{"compound": "Sc₃SiN", "space_group": "P4/mbm, no. 127", "method": "MS-B86bl", "density of states within about 0.4 eV of the Fermi energy [states/eV per atom]": 0.704}